First-principles data

When the (11-20) facet of Al2 Ga2 N1 P3 in P3m1 (slab thickness = 5.5 Å) is calculated with PBEsol+D3, the E_vac − E_CBM is 4.20 eV.
We ran HSE12s on a sheet of LiH2N and found that its E_vac − E_CBM is 1.14 eV.